DFT results

* Ga5AlP6(010) in Cm, no. 8, 5.8 Å slab: PET-MAD-S 1.6+D3(BJ) (machine-learned potential) surface formation energy 1.08 J m-2
* HfZrCN in P3m1, (11-20) surface, 4.8 Å film: DFT-PBE WF 3.41 eV